[PBEsol on HSE06 geometries] low quartz (SiO₂), O–O complex (Oᵢ–Oᵢ), q = 0, S = 1, approximate C1 symmetry: net spin on all the O atoms = 1.99 electrons, net spin on all the Si atoms = 0.01 electrons
[PBEsol on HSE06 geometries] monoclinic ZrO2 in P21/c, interstitial O, charge +1, spin 1/2, about C1 symmetry (remark: this charge is never the stable one): net spin on all the O atoms = 1.01 electrons, net spin on all the Zr atoms = -0.01 electrons